| Compound | System | Functional | Remark | Total cross section for ionization by electron impact at 8 eV [Å²] | Total cross section for ionization by electron impact at 10 eV [Å²] | Total cross section for ionization by electron impact at 12 eV [Å²] | Total cross section for ionization by electron impact at 15 eV [Å²] | Total cross section for ionization by electron impact at 20 eV [Å²] | Total cross section for ionization by electron impact at 30 eV [Å²] |
|---|---|---|---|---|---|---|---|---|---|
| gaseous TaCl(OEt) | name: chloro(ethoxo)tantalum | binary-encounter-Bethe (BEB) theory on G0W0 levels//ωB97X-D3(BJ) | not checked against measurements; a ground state's spin is unsure; spin-contaminated | 0.234 | 1.15 | 2.02 | 4.18 | 7.87 | 12.7 |
| gaseous CoMe(CO)3 | name: tricarbonyl(methyl)cobalt | binary-encounter-Bethe (BEB) theory on G0W0 levels//ωB97X-D3(BJ) | not checked against measurements; a ground state's spin is unsure | 0.0192 | 0.381 | 1.00 | 2.04 | 4.82 | 9.77 |
| gaseous CoCp(CO)(NCMe) | name: (acetonitrile)(carbonyl)(cyclopentadienyl)cobalt | binary-encounter-Bethe (BEB) theory on Hartree-Fock orbitals with an ωB97M-V threshold | not checked against measurements; its ionization threshold is unsure; a ground state's spin is unsure | 0.624 | 1.40 | 2.33 | 3.96 | 7.83 | 14.6 |
| gaseous MgH(NEt2) | name: (diethylamido)hydridomagnesium | binary-encounter-Bethe (BEB) theory on Hartree-Fock orbitals with an ωB97M-V threshold | not checked against measurements | 0.149 | 0.645 | 1.36 | 3.06 | 6.66 | 11.8 |
| gaseous GeMe3(NiPr2) | name: (diisopropylamino)trimethylgermane | binary-encounter-Bethe (BEB) theory on G0W0 levels//ωB97X-D3(BJ) | not checked against measurements | 0.0542 | 0.444 | 1.36 | 4.71 | 12.6 | 23.8 |
| gaseous ZrCp2 | name: bis(cyclopentadienyl)zirconium | binary-encounter-Bethe (BEB) theory on G0W0 levels//ωB97X-D3(BJ) | not checked against measurements | 1.65 | 3.49 | 5.67 | 9.54 | 16.0 | 24.7 |
| gaseous P(NEtMe)2(OH) | name: bis(ethylmethylamino)(hydroxy)phosphine | binary-encounter-Bethe (BEB) theory on Hartree-Fock orbitals with an ωB97M-V threshold | not checked against measurements | 0.0277 | 0.524 | 1.33 | 3.10 | 8.13 | 16.2 |
| gaseous Y(NMe2)2(OH) | name: bis(dimethylamido)(hydroxo)yttrium | binary-encounter-Bethe (BEB) theory on G0W0 levels//ωB97X-D3(BJ) | not checked against measurements | 0.0691 | 0.925 | 2.22 | 4.82 | 10.3 | 17.7 |
| gaseous Sn(OMe) | name: methoxotin | binary-encounter-Bethe (BEB) theory on G0W0 levels//ωB97X-D3(BJ) | not checked against measurements | 0.373 | 0.929 | 1.70 | 2.93 | 5.04 | 7.66 |
| gaseous Mo(C6H6)(CO)3 | name: (benzene)tricarbonylmolybdenum | binary-encounter-Bethe (BEB) theory on G0W0 levels//ωB97X-D3(BJ) | not checked against measurements | 0.412 | 1.74 | 3.11 | 5.65 | 11.6 | 20.4 |
| gaseous BH(NH3) | name: amminehydridoboron | binary-encounter-Bethe (BEB) theory on G0W0 levels//ωB97X-D3(BJ) | not checked against measurements; a ground state's spin is unsure | 0.666 | 1.52 | 2.20 | 3.10 | 4.28 | 5.97 |
| gaseous Co2(CO)8 | name: dicobalt octacarbonyl | binary-encounter-Bethe (BEB) theory on G0W0 levels//ωB97X-D3(BJ) | not checked against measurements | 0.0245 | 0.612 | 1.60 | 2.94 | 7.79 | 17.2 |
| gaseous Co(MeCp)(chd) | name: (1,3-cyclohexadiene)(methylcyclopentadienyl)cobalt | binary-encounter-Bethe (BEB) theory on G0W0 levels//ωB97X-D3(BJ) | not checked against measurements | 0.211 | 1.34 | 2.83 | 6.40 | 13.6 | 24.2 |
| gaseous V(NH2)3 | name: triamidovanadium | binary-encounter-Bethe (BEB) theory on G0W0 levels//ωB97X-D3(BJ) | not checked against measurements | 0.00647 | 0.415 | 1.37 | 3.01 | 5.85 | 9.63 |
| gaseous Mg(NHMe)(NEtMe) | name: (ethylmethylamido)(methylamido)magnesium | binary-encounter-Bethe (BEB) theory on G0W0 levels//ωB97X-D3(BJ) | not checked against measurements | 0.0753 | 0.910 | 1.89 | 4.09 | 8.71 | 15.1 |
| gaseous IrCp(thf) | name: (cyclopentadienyl)(tetrahydrofuran)iridium | binary-encounter-Bethe (BEB) theory on G0W0 levels//ωB97X-D3(BJ) | not checked against measurements; a ground state's spin is unsure | 1.80 | 4.08 | 6.41 | 10.5 | 17.7 | 27.7 |